Computed values

When Rb₂Cd₂F₄BrCl [I4mm] (at 0.5 GPa) is calculated with PBEsol, the ΔV/V0 is -1.700 %. We ran r²SCAN on SnSiGe₂ [P4̄m2] (at 1 GPa) and found that its ΔV/V0 is -1.438 %. When ScAlN₂ [R3̄m] (at 4 GPa) is calculated with r²SCAN, the ΔV/V0 is -1.615 %. We ran r²SCAN on GeSiC [P3m1] (at 12 GPa) and found that its ΔV/V0 is -7.495 %. We ran r²SCAN on Nb₂CuCS₂ [P3m1] (at 7.5 GPa) and found that its ΔV/V0 is -4.090 %. We ran PBEsol on Sn₄PbSe₅ [I4/m] (at 8 GPa) and found that its ΔV/V0 is -10.73 %. We ran r²SCAN on ZnSiN2 [I-42d] (at 5 GPa) and found that its ΔV/V0 is -2.149 %. When Nb2Ni3Co [R-3m] (at 5 GPa) is calculated with PBEsol, the ΔV/V0 is -1.963 %. We ran r²SCAN on β-MoB2 [R-3m] (at 5 GPa) and found that its ΔV/V0 is -1.553 %. We ran r2SCAN+D3(BJ) on NOClF₄ [I4cm] (at 1.5 GPa) and found that its ΔV/V0 is -5.637 %. We ran r²SCAN on Zr₄CN₃ [R3̄m] (at 3 GPa) and found that its ΔV/V0 is -1.155 %. When Ga₅As₄Sb [R3m] (at 1.5 GPa) is calculated with r²SCAN, the ΔV/V0 is -2.113 %. We ran HSE06 on Li2InGaO4 [I-4] (at 3 GPa) and found that its ΔV/V0 is -3.273 %. When CaLa₂Ir [R3m] (at 6 GPa) is calculated with r²SCAN, the ΔV/V0 is -17.84 %. When Ga5N3As2 [R3m] (at 5 GPa) is calculated with r²SCAN, the ΔV/V0 is -3.978 %. When Al4P3As [R3m] (at 8 GPa) is calculated with r²SCAN, the ΔV/V0 is -7.527 %. We ran r²SCAN on La₂Pd₂GeAs [P6̄m2] (at 2 GPa) and found that its ΔV/V0 is -2.072 %. We ran r²SCAN on TlSe-type InGaTe₂ (at 4 GPa) and found that its ΔV/V0 is -11.63 %. We ran r²SCAN on PbTi₂O₅ [Pmmn] (at 1.5 GPa) and found that its ΔV/V0 is -5.724 %. We ran PBEsol on CdS (cadmium sulfide) [P6₃mc] (at 6 GPa) and found that its ΔV/V0 is -7.791 %. When HfSSe [P3m1] (at 1 GPa) is calculated with r2SCAN+D3(BJ), the ΔV/V0 is -2.955 %. When TiSiC₂ [P4̄m2] (at 4.5 GPa) is calculated with r²SCAN, the ΔV/V0 is -2.218 %. When ScAl2N3 [P3m1] (at 4 GPa) is calculated with r²SCAN, the ΔV/V0 is -2.095 %. We ran r²SCAN on GaAlN₂ [P4̄m2] (at 10 GPa) and found that its ΔV/V0 is -4.378 %. We ran HSE06 on Cd5SSe3Te [R3m] (at 2 GPa) and found that its ΔV/V0 is -3.692 %. We ran r²SCAN on AgCu2SbTe4 [I-42m] (at 4 GPa) and found that its ΔV/V0 is -6.572 %. When Al₃P₂As [I4̄m2] (at 2 GPa) is calculated with r²SCAN, the ΔV/V0 is -2.196 %. When Ga₂Al₂N₃As [P3m1] (at 20 GPa) is calculated with r²SCAN, the ΔV/V0 is -10.67 %. When AlB₄N₅ [R3m] (at 20 GPa) is calculated with r²SCAN, the ΔV/V0 is -5.358 %. When MoN₂ (molybdenum dinitride) [P6₃/mmc] (at 5 GPa) is calculated with r²SCAN, the ΔV/V0 is -1.431 %. We ran r²SCAN on NaBaAgSnS₄ [I4̄] (at 1 GPa) and found that its ΔV/V0 is -2.426 %. We ran r²SCAN on InAl₃N₂As₂ [P3m1] (at 20 GPa) and found that its ΔV/V0 is -13.51 %.